Computed values

Q: What does r2SCAN+rVV10//rev-vdW-DF2 give for NO adlayer on the Al/Ir-terminated IrAl(110) surface (lateral cell area: 1.02 nm²) (remark: not checked against measurements; lies above a mixture of thinner and denser layers in rev-vdW-DF2; may be too high, as it was run without spin)?
A: The average adsorption energy per adsorbate at a coverage of 8.8 nm⁻² (negative if bound) is -1.62 eV.